DFT-HSE06 gives a neutral Mg-on-Pd antisite in Mg5Pd [P31m] (72-atom cell, Mg-rich) (remark: doubtful: it includes the strain energy of another functional's geometry) a formation energy of 0.1 eV. PET-OMat-S (machine-learned potential) predicts that a neutral Co monovacancy (V(Co)) in Co2Np [Fd-3m, #227] (24-atom supercell, Np-rich conditions) has a formation energy of 1.2 eV. PBEsol+D3(BJ) predicts that a neutral Ba monovacancy (V(Ba)) in Ga2CaBaSi2 [P63/mmc, #194] (supercell size: 36 atoms, reference: pure elements) (remark: doubtful: it includes the strain energy of another functional's geometry) has a formation energy of 3.3 eV. DFT-r2SCAN gives a neutral Te monovacancy (V(Te)) in Y2O2Te [I4/mmm, #139] (supercell size: 25 atoms, reference: pure elements) a formation energy of 3.9 eV.